{"compound": "Ga3Al5Sb2As6", "space_group": "Cm", "method": "DFT-r2SCAN", "density ρ [g/cm3]": 4.424, "avg. NN distance rNN [angstrom]": 2.482, "lattice constant a [angstrom]": 14.20, "cell length b [angstrom]": 8.199, "c [angstrom]": 7.094, "conventional unit-cell parameter β [°]": 109.5}